DFT results

Compound  Space group  System  Functional  Remark  Result
ZrIr4Sn6  -  (001) film, about 10 Å thick (on the ordered crystal's own axes)  DFT-r2SCAN  -  D(E) averaged from about 0.2 eV below to about 0.2 eV above E$_{F}$ 0.467 states/eV per atom
La2Pd4Al3Si  P-4m2  neutral Pd vacancy (site 1 of 3), 30-atom cell  DFT-HSE06  -  D(E) averaged from about 0.4 eV below to about 0.4 eV above E$_{F}$ 0.463 states/eV per atom
BeCdS$_{4}$Zn$_{2}$  R3m  N-on-S substitution (next to 1 Be and 3 Zn), 1 in 16  DFT-r2SCAN  -  substitutional energy 2.87 eV
MgPt$_{2}$SrTi  I$\bar{4}$m2  -  SevenNet-l3i5 (machine-learned potential)  without LO-TO splitting  highest Γ-point phonon frequency 282 cm-1
Pd4Al7Co  Fd-3m  far pair  DFT-r2SCAN  doubtful  D(E) averaged from about 0.4 eV below to about 0.4 eV above E$_{F}$ 0.373 states/eV per atom; DOS spin polarization near E$_{F}$ -8.28 %; net magnetic moment of the simulation cell (spin only) 3.652 Bohr magnetons; pair interaction energy E$_{int}$ (negative values indicate attraction) -0.211 eV
O$_{8}$Sr$_{6}$Zr  Fm$\bar{3}$m  S-on-O substitution (6-fold site), 3.12% S  DFT-HSE06  -  calculated widest DOS gap near the Fermi level E$_{F}$ 5.018 eV; calculated electronic gap between occupied and empty levels 5.018 eV
MgRuCoGe  F-43m  neutral Ge-on-Mg antisite, 32-atom cell  DFT-HSE06  -  D(E) averaged from about 0.4 eV below to about 0.4 eV above E$_{F}$ 0.207 states/eV per atom
C$_{5}$NbSi$_{3}$W  P3m1  neutral C-on-Si antisite defect (site 2 of 3), 40-atom cell  N12  -  D(E) averaged from about 0.4 eV below to about 0.4 eV above E$_{F}$ 0.322 states/eV per atom
Li2MnTeO6  C2  -  HISS  -  maximum spin magnetic moment on a single atom 2.774 Bohr magnetons
Fe7NiB4  Amm2  neutral Fe vacancy (site 1 of 5), 36-atom cell, from the pure elements  DFT-PBEsol  -  formation energy 2.15 eV
Ge$_{3}$Ti$_{5}$  P6$_{3}$/mcm  -  r2SCAN-L  -  D(E) averaged from about 0.4 eV below to about 0.4 eV above E$_{F}$ 0.740 states/eV per atom
elpasolite CrF$_{6}$K$_{2}$Na  -  -  DFT-PBEsol  -  calculated widest DOS gap near the Fermi level E$_{F}$ 2.268 eV; calculated electronic gap between occupied and empty levels 2.268 eV
LaNi3GaB  P-31m  -  DFT-HSE06  -  D(E) averaged from about 0.4 eV below to about 0.4 eV above E$_{F}$ 0.485 states/eV per atom
Ca$_{4}$LiNa$_{3}$Sn$_{4}$Tl$_{4}$  P$\bar{4}$3m  -  DFT-PBEsol  -  bulk modulus 32 GPa
Se$_{5}$Sn$_{5}$Te  P$\bar{1}$  As-on-Se substitution (site 1 of 3), 1 in 15  DFT-r2SCAN  -  substitutional energy 1.06 eV
Cd$_{5}$Se$_{5}$TeZn  P3  neutral Te-on-Cd antisite defect (site 3 of 3), 36-atom cell  DFT-HSE06  -  calculated widest DOS gap near the Fermi level E$_{F}$ 1.263 eV; calculated electronic gap between occupied and empty levels 1.263 eV
NbSbZr  Pnma  neutral Zr monovacancy, 24-atom cell  DFT-r2SCAN  -  D(E) averaged from about 0.4 eV below to about 0.4 eV above E$_{F}$ 0.433 states/eV per atom
SrCaMg4As2P2  Cmmm  -  TPSS  doubtful  hole eff. mass (directional harmonic avg.) 0.458 mₑ
AlGaBi2O8  Immm  -  DFT-r2SCAN  -  θ$_{D}$ from elastic constants 505.9 K
HfZr2TiN2  Amm2  -  MS1  -  D(E) averaged from about 0.4 eV below to about 0.4 eV above E$_{F}$ 0.489 states/eV per atom
Al$_{4}$AsPSb$_{2}$  R3m  neutral Sb-on-Al antisite defect (next to 1 As and 3 P), 32-atom cell  DFT-PBEsol  doubtful  net magnetic moment of the simulation cell (spin only) 0.139 Bohr magnetons; maximum spin magnetic moment on a single atom 0.018 Bohr magnetons
In5AlAs6  C2  neutral In vacancy (site 1 of 5), 36-atom cell, from the pure elements  DFT-PBEsol  -  formation energy 3.28 eV
AgSc$_{6}$Te$_{2}$  P$\bar{6}$2m  -  DFT-PBEsol  -  single-crystal elastic constant C33 112.2 GPa; single-crystal elastic constant C44 54.05 GPa; Poisson's ratio ν$_{H}$ in the Hill approximation 0.266; polycrystalline longitudinal sound velocity 5.038 km s⁻¹; aggregate shear-wave velocity V$_{S}$ 2.843 km s⁻¹; θ$_{D}$ from elastic constants 336.9 K
ClZr  P$\bar{3}$m1  -  mTASK  -  D(E) averaged from about 0.2 eV below to about 0.2 eV above E$_{F}$ 0.506 states/eV per atom; ⟨v$_{F}$⟩ 2.599 10⁵ m/s
CaFe$_{4}$O$_{12}$Sr$_{3}$  Amm2  neutral O monovacancy (site 5 of 5), 40-atom cell  DFT-HSE06  -  D(E) averaged from about 0.4 eV below to about 0.4 eV above E$_{F}$ 0.059 states/eV per atom; DOS spin polarization near E$_{F}$ 99.87 %; net magnetic moment of the simulation cell (spin only) 34 Bohr magnetons; maximum spin magnetic moment on a single atom 3.756 Bohr magnetons
PtCu2Al  I-4m2  neutral Cu-on-Al antisite, 32-atom cell, from the pure elements  DFT-PBEsol  -  formation energy 1.18 eV
LuNaO$_{8}$Pd$_{6}$  Pm$\bar{3}$  neutral O monovacancy, 32-atom cell, from the pure elements  DFT-r2SCAN  -  formation energy 3.17 eV
As$_{4}$Ni$_{3}$PdSr$_{2}$  P$\bar{4}$m2  Sb-on-As substitution (site 3 of 3), 12.5% Sb  r2SCAN+rVV10  -  D(E) averaged from about 0.4 eV below to about 0.4 eV above E$_{F}$ 0.559 states/eV per atom
FrNa$_{2}$P  Pmmn  -  PET-MAD-S 1.6 (machine-learned potential)  -  VRH shear modulus G 8.15 GPa; VRH-averaged elastic modulus E 21.54 GPa; Poisson's ratio ν$_{H}$ in the Hill approximation 0.321; polycrystalline longitudinal sound velocity 2.828 km s⁻¹; aggregate shear-wave velocity V$_{S}$ 1.452 km s⁻¹; θ$_{D}$ from elastic constants 152.2 K
MgO$_{10}$P$_{2}$V$_{2}$  C2/m  Cr-on-vanadium substitution, 1 in 6  DFT-r2SCAN  -  lattice parameter a 8.850 Å; length of lattice vector b 6.351 Å; c lattice constant 6.327 Å; mean dopant–nearest-neighbour distance 1.637 Å; ΔV/V (per-atom volumes) -0.398 %
Ir$_{6}$Nb$_{7}$  R$\bar{3}$m  (10$\bar{1}$1) facet, 8.9 Å film  v2-sregTM  -  calculated band-gap energy 0.00 eV
La2PdSi3  Fmmm  neutral La vacancy (next to 4 Pd and 8 Si), 24-atom cell, from the pure elements  r2SCAN+SOC  doubtful: it includes the strain energy of another functional's geometry  formation energy 4.17 eV